Task: estimate the RPBE at r2SCAN's lattice result for the P_{Si}–H_{i} center in β-SiC (3C polytype, defect charge 0, C_3v-symmetric configuration) (remark: the defect has a further local mode, which wasn't calculated).
Answer: bond length r(P–H) in the defect centre 1.757 angstrom